Simulation summary

[HISS] V_O near the a-La₂O₃/a-HfO₂ interface, 0.5 Å from interface 1 in a-HfO₂, coordinated by 2 Hf and 2 La (remark: one site in one model; shallow levels aren't counted; a lower structure may be missing): most stable defect charge state with the Fermi energy at the amorphous La₂O₃ valence-band edge = 2 e, stable charge state at the CBM of amorphous La₂O₃ = -2 e
[TASK] extra hydrogen atom in an interstitial position near the boundary between SiO₂ (amorphous) and MoS₂ (monolayer), depth 0.4 Å in 1L-MoS₂ (from interface 1), 1 O neighbours at q = +1, 1 H neighbours at q = -1 (remark: one site in one model; shallow levels aren't counted; includes a wider rearrangement of the stack; the defect moves or rebonds away from this site; its depth differs with its charge): q_stable at EF = EV(monolayer MoS₂) = 1 e, thermodynamically stable charge state q at EF = Ec of monolayer MoS₂ = -1 e
[r2SCAN+rVV10] complex of Se_S and an adjacent in-plane V_S in a free-standing 2H-phase WS₂ monolayer (remark: such values missed their lab check): (-/0) acceptor level above the valence band = 1.79 eV, (-/0) acceptor level below the conduction band = 0.18 eV, (0/-1) charge transition level relative to the vacuum level = -4.16 eV
[LAK with a full core hole on r2SCAN geometries] amorphous GaZnO_x (Ga/Zn = 1/1), O atom (of a hydroxyl; neighbours Zn at 1.96 Å (which has 4 O), Zn at 2.04 Å (4 O), Zn at 2.12 Å (4 O); H at 0.979 Å; 0.98 Å from the defect) at interstitial H (charge +1; as a hydroxyl; nearest metals Zn at 2.4 Å, Zn at 2.4 Å, Zn at 2.6 Å, Ga at 2.7 Å and Zn at 2.7 Å) (remark: such values missed their lab check; a learned potential made the glass; includes a lasting rearrangement of the glass): E_onset(with defect) − E_onset(without defect) for the same atom's O K-edge absorption = 1.74 eV, O K-edge XANES centroid shift (same atom, with defect minus without) = 1.20 eV
[binary-encounter-Bethe (BEB) theory on G0W0 levels//ωB97X-D3(BJ)] gaseous CF3CHF, name: 1,2,2,2-tetrafluoroethyl radical (remark: not checked against measurements): electron-impact ionization rate constant (Maxwellian EEDF, Te = 2 eV) = 4.2e-17 m³/s, electron-impact ionization rate constant (Maxwellian EEDF, Te = 3 eV) = 4.6e-16 m³/s, electron-impact ionization rate constant (Maxwellian EEDF, Te = 5 eV) = 4.4e-15 m³/s, electron-impact ionization rate constant (Maxwellian EEDF, Te = 10 eV) = 3.3e-14 m³/s
[r2SCAN on r2SCAN+rVV10 geometries] polar o-HfO₂ (011) (bulk Pmn2_1, free-standing slab, 5 cation layers), hkl with respect to a = 3.4 Å, b = 5.1 Å, c = 3.8 Å, both surfaces with 1 adsorbed HF per 43 Å² supercell, surfaces named by the as-cut polarization direction (remark: not checked against measurements; the film left that phase as it relaxed, and what it became depends on the search; sensitive to the arrangement of H): vacuum level offset ΔE_vac (positive polar face minus negative polar face) = -0.13 eV
[r2SCAN with semicore states] amorphous InGaO_x (In/Ga = 1/1), In atom (bonded to 6 O at 2.10 to 2.27 Å), pristine, quenched model 6 (remark: such values missed their lab check, which had only other elements; a learned potential made the glass): C_Q (e²qQ/h) of ¹¹⁵In = 167 MHz
[HSE06-D3(BJ)//r2SCAN+rVV10] LaF₃(0001), ligand transfer F* + SiF2Cl2 → Cl* + SiF3Cl, which hands Cl to a top La atom (originally bonded to 9 F), 1.33 nm² surface cell (remark: r2SCAN+rVV10 missed its lab check on barriers; a higher saddle may lie on the way; a more strongly bound state lies off this path; other bonds change too): max_(i<j) (Ej − Ei) along the reaction path, including desorption = 0.50 eV
[GGA-PBEsol] uncovered (110) face of molybdenum, band of the antisymmetric W-F stretch of F bonded to Mo and W (mixed with the Mo-F stretch of F bonded to Mo and W; one mode per cell) at the reacting site after the step WF4* → WF3* + F* (earlier: WF6 dissociates at its bond to F, then the fragment gives F to the face), cell area 1.1 nm² (remark: not checked against measurements; the product may have lower forms): IR intensity per cell with the field normal to the surface = 0.6 km/mol
[r²SCAN] interstitial Ga in amorphous Ga₂O₃, charge state q = +1, lowest-energy site per supercell, averaged over supercells (remark: a learned potential made the glass; charge or spin leaves the guest in some cells): Bader charge of Ga = 1.49 e, net spin magnetization = 0.0 μB
[r2SCAN on HSE06 geometries] wurtzite AlN, Hf_Al-Zr_Al, charge 0, spin 1, about Cs symmetry, nucleus: N with 3 Al at 1.89 to 1.90 Å, 1 Hf at 2.10 Å and 1 Zr at 2.79 Å, 2.79 Å from the atom with the most spin (remark: the ground state is unsure): CQ(¹⁴N) = -1.06 MHz, spin-up minus spin-down electron count in the atom's Voronoi cell = 0.089 electrons
[r2SCAN on HSE06 geometries] α-Al2O3 (space group R-3c), F on O's site next to Zn on Al's site, charge -1, spin 1/2, about C1 symmetry, nucleus: Zn with 3 O at 1.93 to 2.24 Å and 1 F at 2.06 Å, part of the defect and with the most spin (remark: this charge is never the stable one): ⁶⁷Zn quadrupolar coupling constant CQ = 19.8 MHz, spin-up minus spin-down electron count in the atom's Voronoi cell = 0.227 electrons
[r2SCAN with half a core hole] amorphous InGaO_x (In/Ga = 1/2), O atom (neighbours Ga at 1.93 Å (which has 5 O), Ga at 2.04 Å (5 O), In at 2.28 Å (6 O), In at 2.32 Å (6 O)), pristine structure from quench run 4, 1 eV line broadening, absolute energy scale set by the measured peak of ZnO (remark: not checked against measurements; a learned potential made the glass): O K-edge absorption cross section at the 1st of 3 peaks = 1.18 Mb, maximum cross-section σ_max of O K-edge absorption peak 2 of 3 = 1.01 Mb, σ_abs at the 3rd of 3 O K-edge peaks = 0.43 Mb
[HSE] antiferrodistortive O₃SrTi, Mo_Ti defect, charge 0, spin 1, about C4h symmetry, nucleus: Ti with 6 O at 1.88 to 1.99 Å, 3.9 Å from the atom with the most spin, mean of 2 alike (remark: not checked against measurements; some of the distortion may be the host's own): quadrupole coupling constant eQV_zz/h for titanium-47 = -11.2 MHz, asymmetry parameter η = 0.00
[r2SCAN+rVV10//rev-vdW-DF2] AlCl3I adsorbed on Al/Cu-terminated θ-CuAl2(101) (remark: the same calculation in rev-vdW-DF2 missed its lab check; some starts fell apart, so it may be short-lived): formation energy (reference phases: Al(s), HCl(g), HI(g), H₂(g)) = -5.91 eV
[r²SCAN] InGaZnO₄:Ti (R3m, 25% substitution on the Zn site, [Ti] = 3.1×10²¹ cm⁻³), periodically doped crystal, Ga and Zn segregated by layer, neutral dopants in a Cs configuration, cell held at the pristine r2SCAN size and shape, no spin-orbit interaction (remark: the same calculation in HSE06 missed its lab check; another form is close in energy, and other methods may prefer it): theoretical Δ(EC − EV) of the pristine host with the same density n of jellium-compensated electrons = -0.003 eV, optical bandgap increase of the undoped host with as many excess electrons in a homogeneous neutralizing background = 1.999 eV, optical mass m_opt with the donors replaced by host atoms and jellium at the same free-electron count = 0.656 m₀, Drude plasma frequency of the pristine host with the same electron concentration and a uniform compensating background = 2.54 eV
[rev-vdW-DF2] solid Cr(C6H6FN)(CO)3 (C6H6FN has SMILES Nc1ccc(F)cc1), crystalline molecular solid, Pnma symmetry, primitive-cell Z = 4 (remark: this method missed its lab check on differences between like compounds; this functional's sublimation energies depend on the pseudopotentials): electronic sublimation energy (no vibrational corrections) = 126.0 kJ mol⁻¹, latent heat of sublimation at 298 K = 119.4 kJ mol⁻¹, energy cost of breaking up the lattice into free molecules without geometry relaxation = 134.5 kJ mol⁻¹, intramolecular energy change on going from the crystal conformation to the relaxed gas-phase conformation = -8.5 kJ mol⁻¹
[GGA-PBEsol] α-cristobalite SiO₂(101) with a single-silanol density of 4.9 nm⁻², band of the bend of CH bonded to two C and Hf (mixed with the C-C stretch of CH bonded to two C and Hf; the 4th highest in wavenumber of 6 such; 4 modes per cell) at the reacting site after the step O-H* + HfCp2Cl2 → O-Hf(C5H5)2Cl* + HCl, cell area 1.6 nm² (remark: not checked against measurements; the product may have lower forms): IR intensity per cell with the field normal to the surface = 4.3 km/mol
[DD-RSH-CAM] AlSb (space group F4̄3m, cubic), Arᵢ defect (remark: a lower state may be missing; this method missed its lab check): only thermodynamically stable charge state = 0.00 e
[ωB97M-V//ωB97X-D3(BJ)] gas-phase ligand exchange between SiH₂I₂ and SiH(CH₃)₃ to form SiH₃I and SiI(CH₃)₃ (remark: not checked against measurements): 298 K reaction enthalpy = -24.5 kJ mol⁻¹, ΔrG(100 °C, 1 bar) = -22.9 kJ mol⁻¹, ΔrG(200 °C, 1 bar) = -22.7 kJ mol⁻¹, ΔrG(300 °C, 1 bar) = -22.5 kJ mol⁻¹, ΔrG(400 °C, 1 bar) = -22.4 kJ mol⁻¹
[r2SCAN+rVV10] a single Al adatom on Rh(111) under 3% of biaxial compression (remark: this method missed its lab check on metal adatoms; the slab's magnetism may be an artefact): adatom adsorption energy E_ads (gas-phase atom as zero, negative if bound) = -4.560 eV
[RPBE on rescaled rev-vdW-DF2 geometries] diffusion of subsurface O toward the W(100) surface, absorbed O (up to 2.15 Å deep) to adsorbed, each in its lowest-energy site, 1.2 atoms/nm² (remark: the same calculation in rev-vdW-DF2 missed its lab check): zero-point-exclusive overall barrier height = 0.57 eV
[rev-vdW-DF2] the reaction CH3OH* → CH3* + OH* on Ru(10-15) precovered with 5.9 C2H5 per nm², 1.35 nm² cell (remark: this method missed its lab check on clean surfaces' barriers; the layer has a lower arrangement that the search missed; the search may have missed a lower arrangement of the layer): activation energy (Ea) relative to the adsorbed reactant state = 1.54 eV, Ea,app (from the gas-phase reactant) = 1.01 eV
[PBEsol on r2SCAN geometries] Pt on Zr's site in amorphous Cu50Zr50, mean over sites (remark: not checked against measurements; a learned potential made the glass; only 1 site gave a value): substitution energy relative to bulk Pt and bulk Zr = -1.12 eV
[RPBE at r2SCAN's lattice] zinc blende GaP (space group F4̄3m, cubic), O_P defect, charge -1, Cs symmetry, local vibrational mode: the only one: harmonic vibrational frequency (64-site supercell, single k-point) = 520 cm⁻¹
[r²SCAN] amorphous In-Ga-Zn oxide (In:Ga:Zn = 3:2:1), Ga atom (bonded to 5 O; 3.01 Å from the defect) at interstitial H (charge -1; as a hydroxyl; nearest metals In at 2.6 Å, Zn at 2.6 Å, In at 2.7 Å, Ga at 2.8 Å and Ga at 3.0 Å) (remark: such values missed their lab check; a learned potential made the glass; it may ionize in a larger cell; metals trap two of the electrons, and in HSE06 such forms are almost never as stable as charge +1): ⁷¹Ga quadrupole coupling C_Q (eQV_zz/h) = -25.5 MHz, electric field gradient asymmetry parameter = 0.33
[r²SCAN] OsSi (space group Pm3̄m, cubic), unsupported (110) film with a thickness of 2.91 nm, made, 14-layer slab (remark: this method missed its lab check on elements' work functions): work function = 5.08 eV
[r2SCAN on HSE06 geometries] m-O₂Zr, Hf_Zr-Y_Zr, charge +1, spin 1, about C1 symmetry, nucleus: Hf with 7 O at 2.04 to 2.26 Å, part of the defect, 3.83 Å from the atom with the most spin: spin-up minus spin-down electron count in the atom's Voronoi cell = -0.001 electrons
[transition-state theory on RPBE with PBEsol's prefactor] one Mg adatom at the triangular-microfaceted B step of the Ti(0001) surface (remark: the same calculation in r2SCAN+rVV10 missed its lab check on barriers): per-path rate constant for hopping along the foot of the step at 25 °C = 6e+10 s⁻¹, per-path rate constant for hopping along the foot of the step at 100 °C = 1.3e+11 s⁻¹
[GGA-PBEsol] Zn diffusion along the coincidence interface of Cu(001) with TiN(001), 13:9 surface unit cells, twist angle 33.7°, in-plane strain in TiN of 1.5% and 1.5% (remark: the same calculation in r2SCAN missed its lab check; an idealized interface): sum of migration energy along [110] and any defect formation energy = 1.00 eV, sum of migration energy along [1̄10] and any defect formation energy = 1.00 eV, minimum activation energy over directions, referenced to bulk diffusion = -1.01 eV, activation enthalpy of s·δ·Dgb relative to volume diffusion, lowest-energy direction = -1.14 eV
[ωB97M-V/SMD//B3LYP-D4 with 12 explicit outer waters] Mn(C₂H₇NO)(OH)(H₂O)₃⁺ (aq), octahedral, sextet, ligand bound by 1 alcohol OH and 1 amine N, protonated at coordinated alcohol O; ligand, in any protonation state: ethanolamine: Σq_IAO(outer H2O) = 0.07 e
[HSE] hafnon (HfO₄Si), Sb_Hf defect, charge 0, spin 1/2, about D2d symmetry, nucleus: Si with 4 O at 1.62 to 1.63 Å, 3.63 Å from the atom with the most spin, mean of 4 alike (remark: this charge is never the stable one; the isotropic part lacks core polarization): smallest-magnitude principal value of the ²⁹Si hyperfine tensor = -11.9 MHz, median-magnitude eigenvalue of A(²⁹Si) = -11.9 MHz, largest-magnitude principal value of the ²⁹Si hyperfine tensor = -16.8 MHz